Calculated properties

* ilmenite magnesium metastannate: DD-r2SCANH with spin-orbit coupling theoretical electronic band gap 5.93 eV; vs lab value: MgSnO3 (phase not stated): optical gap = 3.38 eV (film, direct allowed, spray-deposited from 1:1 Mg:Sn solution, annealed at 500 C, Tauc plot)
* spinel zinc gallate in No. 227: r2SCAN with the gap of HSE06, with independent particles 193 nm k value of the film 0.26, thin-film refractive index (n) at λ = 193 nm 2.11
* MnTi2S6 in P-3m1: r2SCAN+rVV10 theoretical density 3.35 g/cm3, energy relative to the most stable decomposition products 1 meV per atom, cohesive energy (E_coh) 4.80 eV per atom
* rhombohedral NbUC₂ (10-14) in No. 166: r2SCAN E_surf 1.64 J m⁻²